Simulation summary

glassy B2O3–SiO2–Al2O3 (29.2 mol% B2O3, 54 mol% SiO2, 16.8 mol% Al2O3) by r2SCAN (remark: a learned potential made the glass) → zero-frequency dielectric constant 4.450
glassy In7Te24Se69 (at.%) by r2SCAN (remark: a learned potential made the glass) → zero-frequency dielectric constant 17.392
amorphous Ge26Sn5Se69 by r2SCAN (remark: a learned potential made the glass) → zero-frequency dielectric constant 9.485
glassy Sb34P14Te52 (at.%) by r2SCAN (remark: a learned potential made the glass) → zero-frequency dielectric constant 43.884
glassy In2O3–ZnO–Al2O3 (45.1 mol% In2O3, 49.6 mol% ZnO, 5.3 mol% Al2O3) by r2SCAN (remark: a learned potential made the glass) → zero-frequency dielectric constant 13.971
glassy La2O3–HfO2–Al2O3 (29.3 mol% La2O3, 57.1 mol% HfO2, 13.6 mol% Al2O3) by r2SCAN (remark: a learned potential made the glass) → zero-frequency dielectric constant 19.843
glassy GeO2–PbO (61 mol% GeO2, 39 mol% PbO) by r2SCAN (remark: a learned potential made the glass) → zero-frequency dielectric constant 11.437
glassy Ta2O5–TiO2–ZrO2 (57.5 mol% Ta2O5, 29.9 mol% TiO2, 12.6 mol% ZrO2) by r2SCAN (remark: a learned potential made the glass) → zero-frequency dielectric constant 20.132
glassy HfO2–Al2O3–MgO (65.5 mol% HfO2, 21.2 mol% Al2O3, 13.3 mol% MgO) by r2SCAN (remark: a learned potential made the glass) → zero-frequency dielectric constant 13.937
amorphous Si58B42 oxide by r2SCAN (remark: a learned potential made the glass) → zero-frequency dielectric constant 3.722
glassy SiO2–Al2O3–Y2O3 (83 mol% SiO2, 13.5 mol% Al2O3, 3.5 mol% Y2O3) by r2SCAN (remark: a learned potential made the glass) → zero-frequency dielectric constant 5.035
glassy Al2O3–SiO2–HfO2 (42.9 mol% Al2O3, 37.1 mol% SiO2, 20 mol% HfO2) by r2SCAN (remark: a learned potential made the glass) → zero-frequency dielectric constant 9.072
glassy Ge29Si37Te34 (at.%) by r2SCAN (remark: a learned potential made the glass) → zero-frequency dielectric constant 19.207
glassy ZnO–Ga2O3–SnO2 (78.5 mol% ZnO, 10.5 mol% Ga2O3, 11 mol% SnO2) by r2SCAN (remark: a learned potential made the glass) → zero-frequency dielectric constant 13.784
glassy Al2O3–Y2O3–SrO (64.8 mol% Al2O3, 25.7 mol% Y2O3, 9.5 mol% SrO) by r2SCAN (remark: a learned potential made the glass) → zero-frequency dielectric constant 11.546
amorphous Ta61W39 oxide by r2SCAN (remark: a learned potential made the glass) → zero-frequency dielectric constant 17.277
glassy As42Te39Se19 (at.%) by r2SCAN (remark: a learned potential made the glass) → zero-frequency dielectric constant 20.894
glassy HfO2–Al2O3–TiO2 (75.3 mol% HfO2, 12.4 mol% Al2O3, 12.4 mol% TiO2) by r2SCAN (remark: a learned potential made the glass) → zero-frequency dielectric constant 17.985
glassy As45Te29Se26 (at.%) by r2SCAN (remark: a learned potential made the glass) → zero-frequency dielectric constant 16.972
glassy Ta2O5–La2O3 (53 mol% Ta2O5, 47 mol% La2O3) by r2SCAN (remark: a learned potential made the glass) → zero-frequency dielectric constant 21.526
glassy Ge22Sb13Se21S44 (at.%) by r2SCAN (remark: a learned potential made the glass) → zero-frequency dielectric constant 9.321
glassy ZrO2–HfO2–Al2O3 (50.3 mol% ZrO2, 40.4 mol% HfO2, 9.3 mol% Al2O3) by r2SCAN (remark: a learned potential made the glass) → zero-frequency dielectric constant 19.633
amorphous Y70La30 oxynitride with 36% N by r2SCAN (remark: a learned potential made the glass) → zero-frequency dielectric constant 24.770
amorphous Si24.9Al7Mg4.3La2.7O45.8N15.3 by r2SCAN (remark: a learned potential made the glass) → zero-frequency dielectric constant 8.088